According to SCAN+rVV10, C₄H₆N₄O₄ (space group R3̄) (at 2 GPa) has a theoretical smallest valence-to-conduction band gap at the same k-point of 2.989 eV.